First-principles data

Within LAK, tetragonal LaOs2Si2 in I4/mmm, No. 139 (geometry optimized at the r²SCAN level) is found to have a mean Fermi velocity v_F of 5.88 ×10⁵ m/s.
cubic Pt3Bi2S2 in I213, No. 199 (geometry optimized at the r²SCAN level) was studied in r²SCAN with spin–orbit coupling, where its mean Fermi velocity v_F equals 5.19 ×10⁵ m/s.
Within LAK, 1T-TiTe2 in P-3m1, No. 164 (geometry optimized at the r²SCAN level) (remark: without dispersion, so weakly bound layers or chains may lie too far apart; the lattice has imaginary phonons at 295 K in one or more functionals) is found to have a mean Fermi velocity v_F of 4.63 ×10⁵ m/s.
orthorhombic Ca2Ag7 in Cmcm, No. 63 (r2SCAN-relaxed structure, b < a < c) was studied in LAK, where its mean Fermi velocity v_F equals 7.52 ×10⁵ m/s.
tetragonal Mg2Ir5ZnB2 in P4/mbm, No. 127 (geometry optimized at the r²SCAN level) was studied in r2SCAN, where its mean Fermi velocity v_F equals 7.40 ×10⁵ m/s.
orthorhombic IrIn2 in Fddd, No. 70 (r2SCAN-relaxed structure, a < b < c) was studied in HSE06, where its mean Fermi velocity v_F equals 7.35 ×10⁵ m/s.
Within PBEsol, orthorhombic Zr5Rh2In4 in Pbam, No. 55 (crystal structure from r2SCAN, cell edges c, a, b in order of increasing length) is found to have a mean Fermi velocity v_F of 4.03 ×10⁵ m/s.
orthorhombic Y2Ni2Ga in Immm, No. 71 (r2SCAN-relaxed structure, a < b < c) was studied in r²SCAN with spin–orbit coupling, where its mean Fermi velocity v_F equals 4.58 ×10⁵ m/s.
Within PBEsol, hexagonal YPt2In in P63/mmc, No. 194 (geometry optimized at the r²SCAN level) is found to have a mean Fermi velocity v_F of 5.96 ×10⁵ m/s.
Mo3Te4 in R-3 (r2SCAN structure) was studied in r²SCAN with spin–orbit coupling (remark: its Fermi surface is small, so slight doping could change this greatly), where its mean Fermi velocity v_F equals 1.72 ×10⁵ m/s.
CaCu5-type YCu5 in P6/mmm, No. 191 (geometry optimized at the r²SCAN level) was studied in HSE06, where its mean Fermi velocity v_F equals 8.69 ×10⁵ m/s.
Pd2Be in I4/mmm (r2SCAN structure) was studied in LAK, where its mean Fermi velocity v_F equals 9.76 ×10⁵ m/s.
Within r²SCAN with spin–orbit coupling, orthorhombic Y3Cu4Sn4 in Immm, No. 71 (r2SCAN-relaxed structure, a < b < c) is found to have a mean Fermi velocity v_F of 6.68 ×10⁵ m/s.
Bi3Se4 in R-3m (r2SCAN structure) was studied in PBEsol (remark: without dispersion, so weakly bound layers or chains may lie too far apart), where its mean Fermi velocity v_F equals 5.91 ×10⁵ m/s.
Within LAK, perovskite Ti3AlC (geometry optimized at the r²SCAN level) (remark: the lattice has imaginary phonons at 295 K in one or more functionals) is found to have a mean Fermi velocity v_F of 3.43 ×10⁵ m/s.
Within r²SCAN with spin–orbit coupling, LuIrSi in Pnma (r2SCAN structure, axes b < a < c) is found to have a mean Fermi velocity v_F of 3.62 ×10⁵ m/s.
Within PBEsol, monoclinic NaGe6As6 in C2/m, No. 12 (relaxed using the r2SCAN functional, b the shortest axis and a the longest) is found to have a mean Fermi velocity v_F of 4.78 ×10⁵ m/s.
Within PBEsol, hexagonal CaZnPb in P63/mmc, No. 194 (geometry optimized at the r²SCAN level) is found to have a mean Fermi velocity v_F of 6.63 ×10⁵ m/s.
MoSi2-type Hf2Cu (geometry optimized at the r²SCAN level) was studied in LAK, where its mean Fermi velocity v_F equals 4.93 ×10⁵ m/s.
Within HSE06, YOsB2 in Pnma (r2SCAN structure, axes b < a < c) is found to have a mean Fermi velocity v_F of 2.73 ×10⁵ m/s.
monoclinic Li2Ta3N5 in C2/m, No. 12 (relaxed using the r2SCAN functional, b the shortest axis and a the longest) was studied in PBEsol, where its mean Fermi velocity v_F equals 6.19 ×10⁵ m/s.
tetragonal LaRh2Ge2 in I4/mmm, No. 139 (geometry optimized at the r²SCAN level) was studied in r²SCAN with spin–orbit coupling, where its mean Fermi velocity v_F equals 5.40 ×10⁵ m/s.
Within r2SCAN, orthorhombic NiGe2 in Cmce, No. 64 (r²SCAN geometry, cell setting with c < b < a) is found to have a mean Fermi velocity v_F of 7.13 ×10⁵ m/s.
Within PBEsol, orthorhombic LaNi in Cmcm, No. 63 (at the r2SCAN equilibrium geometry, lattice constants ordered a < c < b) is found to have a mean Fermi velocity v_F of 4.59 ×10⁵ m/s.
Zr2Cu in C2/m (r2SCAN structure, axes b < c < a) was studied in HSE06, where its mean Fermi velocity v_F equals 3.35 ×10⁵ m/s.
Within r²SCAN with spin–orbit coupling, tetragonal Zr2Si in I4/mcm, No. 140 (geometry optimized at the r²SCAN level) is found to have a mean Fermi velocity v_F of 4.94 ×10⁵ m/s.
orthorhombic La4C2Cl5 in Immm, No. 71 (r2SCAN-relaxed structure, a < b < c) was studied in r²SCAN with spin–orbit coupling (remark: without dispersion, so weakly bound layers or chains may lie too far apart), where its mean Fermi velocity v_F equals 4.34 ×10⁵ m/s.
Cu3Au-type Pt3Zn (geometry optimized at the r²SCAN level) was studied in HSE06, where its mean Fermi velocity v_F equals 7.56 ×10⁵ m/s.
Within LAK, hexagonal Li2Pt in P6/mmm, No. 191 (geometry optimized at the r²SCAN level) (remark: the lattice has imaginary phonons at 295 K in one or more functionals) is found to have a mean Fermi velocity v_F of 9.60 ×10⁵ m/s.
hexagonal SrCuP in P63/mmc, No. 194 (geometry optimized at the r²SCAN level) was studied in r²SCAN with spin–orbit coupling (remark: its Fermi surface is small, so slight doping could change this greatly; it has a gap, or nearly one, in some functional, so may be no metal), where its mean Fermi velocity v_F equals 2.89 ×10⁵ m/s.
fluorite-type LuH2 (geometry optimized at the r²SCAN level) was studied in PBEsol, where its mean Fermi velocity v_F equals 7.34 ×10⁵ m/s.
L12 LiAu3 (geometry optimized at the r²SCAN level) was studied in r2SCAN, where its mean Fermi velocity v_F equals 10.7 ×10⁵ m/s.